NiHf₃P₂ (Pnma, #62)
functional: r²SCAN
D_calc: 11.24 g/cc
E_compound − E_competing phases: 43 meV atom⁻¹
cohesive energy of the solid: 6.21 eV per atom
D(E_F): 0.44 per eV per atom

AlGa₂InO₆ (P-1, #2)
functional: r²SCAN
formation enthalpy: -2.3 eV per atom

(001) Cu2Sb-type AlMnGe surface
functional: r²SCAN
surface energy: 1.3 J/m2

PdSeO₃ (P2₁/m, #11)
functional: vdW-DF3-opt2
magnetic moment per atom: 0.0 μB/atom

Ti₃Se (Cmcm, #63)
functional: r²SCAN
D_calc: 5.67 g/cc
E_compound − E_competing phases: 3 meV atom⁻¹
cohesive energy of the solid: 4.85 eV per atom
D(E_F): 0.66 per eV per atom

InPd₄Mn₂Sb (R-3m, #166)
functional: r²SCAN
formation enthalpy: -0.5 eV per atom

CdLiCl₃ (C2/m, #12)
functional: r²SCAN
V/N: 23 Å³ per atom

Pb₂CaSb₂ (R-3m, #166)
functional: r²SCAN
D_calc: 6.89 g/cc
E_compound − E_competing phases: -50 meV atom⁻¹
cohesive energy of the solid: 3.08 eV per atom
D(E_F): 0.04 per eV per atom